Relaxed structures from a DFT study of these cases:
- cleavage on the (110) plane of CuPd (Pm-3m)
- the (110) surface of CuPd (Pm-3m); cut between atomic planes 2.11 Å apart, with Cu and Pd outermost on both sides

They can include metastable forms, forms that only their symmetry keeps from distorting, and reference structures, such as a clean host or a free molecule. Many lattices were held, and may come from another functional. Learned potentials proposed many of the starting structures, and made any amorphous part.

A slab (8 Cu and 8 Pd atoms), relaxed in r2SCAN with the first 4 atoms held:
16
Lattice="2.98 0 0 0 4.2143 0 0 0 27.3" pbc="T T F"
Cu 0 0 12.571
Pd 1.49 2.107 12.571
Pd 1.49 0 14.679
Cu 0 2.107 14.679
Pd 1.49 0.021 6.272
Cu 0 2.129 6.273
Cu 0 0.01 8.352
Pd 1.49 2.117 8.359
Cu 0 2.104 10.465
Pd 1.49 4.212 10.461
Pd 1.49 2.09 16.792
Cu 0 4.2 16.78
Cu 0 2.068 18.905
Pd 1.49 4.178 18.885
Pd 1.49 2.092 20.983
Cu 0 4.202 20.969
